First-principles data

Y3ZrO6 (R-3, #148), (01-12) surface, YO2 termination above Y; r2SCAN; outer atoms move out from slab middle (Y) 0.27 Å
CaAuAl4Ge2 (R-3m, #166), (0001) surface, a half-occupied layer of Ca termination above Ge; r2SCAN; outer atoms move out from slab middle (Ca) -0.41 Å
KHgSbS3 (C2/c), (11-3) surface, ending in half a plane of K over S; r2SCAN+rVV10; outer atoms move out from slab middle (K) -0.17 Å
monoclinic Ba2BiSbO6, (001) surface, a half-occupied layer of Bi termination above O; r2SCAN; outer atoms move out from slab middle (Bi) -0.22 Å
Ba4P2O (Cmce, #64), (110) surface, a half-occupied layer of O termination above P; r2SCAN+rVV10; outer atoms move out from slab middle (O) -0.42 Å
BaCrF4 (I4/mcm), (001) surface, ending in half a plane of Cr over 2 F; r2SCAN+U; outer atoms move out from slab middle (Cr) -0.96 Å
Al2(SeO4)3 (R-3), (01-12) surface, ending in half a plane of O over half a plane of O and O; r2SCAN; outer atoms move out from slab middle (O) 0.17 Å
CrB-type PrNi, (110) surface, Pr termination above Ni; r2SCAN; outer atoms move out from slab middle (Pr) -0.08 Å
MgSn3Te4 (P4/mmm, #123), (110) surface, MgSn3Te4 termination above MgSn3Te4; r2SCAN+rVV10; outer atoms move out from slab middle (Mg) -0.47 Å; outer atoms move out from slab middle (Sn) -0.14 Å
Ti4InGaN2 (P-6m2), (0001) surface, ending in half a plane of In over Ti; r2SCAN; outer atoms move out from slab middle (In) -0.03 Å
SnBi3 (R-3m), (10-11) surface, ending in 2 Bi over SnBi; r2SCAN+rVV10; outer atoms move out from slab middle (Bi) -0.05 Å
L12 Ni3Ga, (110) surface, a half-occupied layer of Ni termination above NiGa; r2SCAN; outer atoms move out from slab middle (Ni) -0.23 Å
mu-Mo6Co7, (01-12) surface, Mo2Co2 termination above Co; r2SCAN; outer atoms move out from slab middle (Mo) -0.29 Å; outer atoms move out from slab middle (Co) 0.04 Å
Sc2Cr4Si5 (Ibam), (010) surface, ending in Si over Cr; r2SCAN; outer atoms move out from slab middle (Si) 0.08 Å
YPO4 (P21/c), (001) surface, ending in O over 2 O; r2SCAN; outer atoms move out from slab middle (O) -0.01 Å
monoclinic ZnWO4, (010) surface, 2 O termination above Zn; r2SCAN; outer atoms move out from slab middle (O) 0.02 Å
CaC2O4 (Pmna, #53), (100) surface, 2 O termination above C; r2SCAN; outer atoms move out from slab middle (O) -0.07 Å
CdSiAsP (I212121, #24), (001) surface, a half-occupied layer of As termination above CdSi; r2SCAN; outer atoms move out from slab middle (As) 0.14 Å
9R-BaMnO3 (R-3m, #166), (10-11) surface, a half-occupied layer of BaO termination above Ba; r2SCAN+U; outer atoms move out from slab middle (O) -0.21 Å; outer atoms move out from slab middle (Ba) -0.25 Å
Ce2NiGa10 (I4/mmm, #139), (001) surface, a half-occupied layer of Ga termination above Ga and Ce; r2SCAN; outer atoms move out from slab middle (Ga) -0.79 Å
Rh3PdIn4 (R-3m, #166), (11-20) surface, Rh3PdIn4 termination above Rh3PdIn4; r2SCAN; outer atoms move out from slab middle (Rh) -0.16 Å; outer atoms move out from slab middle (Pd) -0.10 Å; outer atoms move out from slab middle (In) 0.18 Å
calcite-type GaBO3 (R-3c), (10-14) surface, ending in O over GaBO; r2SCAN; outer atoms move out from slab middle (O) 0.00 Å
BaCo2(AsO4)2 (R-3, #148), (01-15) surface, O termination above O; r2SCAN+U; outer atoms move out from slab middle (O) 0.07 Å
ScNiP (Pnma, #62), (100) surface, Sc termination above Ni; r2SCAN; outer atoms move out from slab middle (Sc) -0.19 Å
Ca2Fe3O8 (P-1, #2), (010) surface, O termination above O and Fe; r2SCAN+U; outer atoms move out from slab middle (O) -0.13 Å
wurtzite BP (P63mc, #186), (11-20) surface, BP termination above BP; r2SCAN; outer atoms move out from slab middle (B) -0.32 Å; outer atoms move out from slab middle (P) 0.05 Å
Sr(N3)2 (Fddd), (011) surface, ending in N over N, N and Sr; r2SCAN; outer atoms move out from slab middle (N) -0.11 Å
TbCo4B4 (P42/nmc, #137), (101) surface, a half-occupied layer of Tb2B2 termination above Co, Co2B3, Co, Co, Co2B3, Co, Tb2B2 and Co; r2SCAN; outer atoms move out from slab middle (B) -0.29 Å; outer atoms move out from slab middle (Tb) 0.00 Å
BiZn2VO6 (P-1, #2), (100) surface, O termination above O and O; r2SCAN; outer atoms move out from slab middle (O) -0.54 Å
SrHfSb2 (R-3m, #166), (10-11) surface, a half-occupied layer of Sr termination above Sb; r2SCAN+rVV10; outer atoms move out from slab middle (Sr) -0.05 Å
LaVO4 (P21/c), (001) surface, ending in O over 2 O; r2SCAN; outer atoms move out from slab middle (O) -0.08 Å
Cr2TiTe6 (C2/m, #12), (40-1) surface, Te termination above Te, Cr, Te and Ti; r2SCAN+rVV10; outer atoms move out from slab middle (Te) -0.56 Å